Computed values

We ran DFT (LDA) on a (100)-oriented NiCuAl surface in I4mm (t<sub>film</sub> = 5.8 Å) and found that its work function is 4.58 eV.